First-principles data

KAgTcBr6 (space group P-31c) was studied in r2SCAN+rVV10 shifted to the HSE06 gap, where its theoretical onset above band gap equals 0.01 eV, its onset of direct absorption at 10 per μm equals 2.33 eV, its direct absorption at 589 nm equals 0.00 per μm and its efficiency of an ideal solar cell 0.5 μm thick by direct absorption equals 14.5 %.

Within r²SCAN, MgVAsO6 (space group P-31c) is found to have a mean Bader basin volume (Mg) of 5.0 Å³, a mean Bader basin volume (V) of 6.1 Å³, a mean Bader basin volume (As) of 5.7 Å³ and a mean Bader basin volume (O) of 12.4 Å³.

Within r2SCAN+rVV10 shifted to the HSE06 gap, KScGe2Br8 (space group P-1) is found to have a refractive index at long wavelengths of 2.06, an electronic permittivity of 4.24, a refractive index at 589 nm of 2.15, a birefringence at long wavelengths of 0.137, a birefringence at 589 nm of 0.184 and a Abbe number of 15.

Ni3Rh3Ir2 (space group C2/m) was studied in r²SCAN, where its elastic constant (C44) equals 162 GPa, its elastic constant (C55) equals 159 GPa, its elastic constant (C66) equals 82.0 GPa, its elastic constant (C15) equals -2.9 GPa, its elastic constant (C25) equals -7.1 GPa and its elastic constant (C35) equals 7.2 GPa.